Calculated properties

Q: What does DD-PBE0 on HSE06 geometries give for a N_O-N_O pair in magnesium oxide (charge +3, spin 1/2, about C2v symmetry, nucleus: N with 1 N at 1.19 Å and 4 Mg at 1.98 to 2.51 Å, part of the defect, 1.19 Å from the atom with the most spin)?
A: The ¹⁴N isotropic hyperfine coupling constant is 9.10 MHz, the axial part b of the ¹⁴N hyperfine interaction (A∥ = a_iso + 2b) is 25.7 MHz, the e²Qq/h (¹⁴N) is 6.51 MHz and the spin density integrated over the atom's Voronoi cell is 0.387 electrons.

Q: What does r2SCAN ΔSCF on r2SCAN+rVV10 geometries give for a C atom (bonded to H, 2 C and Ni; one of 4 alike) of intact adsorbed NiCp2 on pristine Ru(0001) (adsorbate coverage of 0.99 per nm²) (remark: its lab check passed, but had no case like this; partly dissociated, with a bond stretched by over 18%)?
A: The C 1s core-level binding energy (CLBE, Fermi-level reference, aligned to one measured peak) is 284.21 eV.

Q: What does r2SCAN on r2SCAN+rVV10 geometries give for intact adsorbed HCOOH on HfO2(-111) (monoclinic, hydroxylated, 2.3 terminal OH + 2.3 bridging OH + 2.3 H2O per nm²) (adsorbate coverage of 0.76 per nm²) (remark: at best metastable, as a reacted form is lower)?
A: The ΔE_vac (adsorbate-covered minus adsorbate-free surface) is -0.20 eV.

Q: What does GGA-PBEsol give for the band of the bend of OH bonded to three La (the highest in wavenumber of 3 such; one mode per cell) at the reacting site after the step O-H* + HfCl4 → O-HfCl3* + HCl on hydroxylated hexagonal La2O3(0001) with 10.0 × 10¹⁴ OH per cm² (A_cell = 1.2 nm²) (remark: not checked against measurements; one of several forms of this termination; the product may have lower forms)?
A: The infrared intensity I⊥ (per cell, field perpendicular to the surface plane) is 0.2 km/mol.

Task: estimate the r²SCAN result for H_O (one H on an O site) in amorphous SnO2 (total charge 0, r(H–Sn)₁ = 1.74 Å, r(H–Sn)₂ = 2.18 Å, r(H···O) = 2.61 Å to the nearest O) (remark: a learned potential made the glass).
Answer: net Bader charge of H -0.37 e

Task: estimate the rev-vdW-DF2 with HSE06 band edges result for the B_Ga defect in AlGa7As8 (No. 216) (ordered alloy, Wyckoff position 4a, coordinated by 4 As at an average distance of 2.46 Å, chemical potentials referenced to the elemental phases) (remark: not checked against measurements).
Answer: midgap formation energy 1.33 eV and q minimizing the formation energy E_f(q) at EF = Eg/2 above the VBM 0.00 e

Q: What does G0W0@ωB97X-D3(BJ)//ωB97X-D3(BJ) give for gaseous TeCl(OiPr) (name: chloro(isopropoxo)tellurium)?
A: The binding energy of occupied level 1, counted from the highest, with levels of like energy grouped is 8.3 eV.

Q: What does r²SCAN give for a Ga atom (bonded to 4 O; 3.12 Å from the defect) at an O vacancy holding one H (charge +1; as H on metal; the missing O was bonded to 2 Ga and 1 Zn; nearest metals Ga at 1.6 Å, Zn at 2.4 Å, Ga at 2.4 Å, Ga at 3.1 Å and Ga at 3.1 Å) in amorphous Ga-Zn-O with Ga:Zn = 2:1 (remark: not checked against measurements; a learned potential made the glass; without the cell's charged background, about 0.2 eV higher per unit of positive charge; with the core hole its sign may differ)?
A: The initial-state Ga 1s binding energy relative to the average for gallium in the defect-free film is 0.30 eV and the change in the atom's initial-state Ga 1s binding energy on introducing the defect is 0.04 eV.

Task: estimate the RPBE on r2SCAN geometries result for vacancy-mediated Ag diffusion in TiRu (No. 221) (substituting for Ru, as a complex with a vacant Ru site) (remark: not checked against measurements; an upper bound; activation energies built on it missed their lab check).
Answer: migration energy for three-dimensional diffusion 3.64 eV and energy of the highest solute–vacancy exchange transition state above the lowest-energy solute–vacancy pair 3.08 eV

Task: estimate the G0W0@ωB97X-D3(BJ)//ωB97X-D3(BJ) result for gaseous CoClBr (name: bromochlorocobalt) (remark: not checked against measurements).
Answer: binding energy of occupied level 7, counted from the highest, with levels of like energy grouped 12.6 eV, binding energy of occupied level 8, counted from the highest, with levels of like energy grouped 12.7 eV, binding energy of occupied level 9, counted from the highest, with levels of like energy grouped 14.4 eV, binding energy of occupied level 10, counted from the highest, with levels of like energy grouped 14.8 eV, binding energy of occupied level 11, counted from the highest, with levels of like energy grouped 15.5 eV and binding energy of occupied level 12, counted from the highest, with levels of like energy grouped 15.7 eV

Task: estimate the r²SCAN result for Ir on Si's site in zinc-blende SiGe (F-43m) (an ordered alloy, net spin 0 μB at charge +1 and 1 μB at charge 0) (remark: this method missed its lab check).
Answer: (+1/0) donor level above the valence band 0.39 eV and (+1/0) donor level below the conduction band 0.39 eV

Task: estimate the G0W0@ωB97X-D3(BJ)//ωB97X-D3(BJ) result for gaseous GeMeI3 (name: triiodo(methyl)germane).
Answer: binding energy of occupied level 1, counted from the highest, with levels of like energy grouped 9.6 eV, binding energy of occupied level 2, counted from the highest, with levels of like energy grouped 9.8 eV, binding energy of occupied level 3, counted from the highest, with levels of like energy grouped 10.0 eV, binding energy of occupied level 4, counted from the highest, with levels of like energy grouped 10.3 eV, binding energy of occupied level 5, counted from the highest, with levels of like energy grouped 11.9 eV and binding energy of occupied level 6, counted from the highest, with levels of like energy grouped 12.3 eV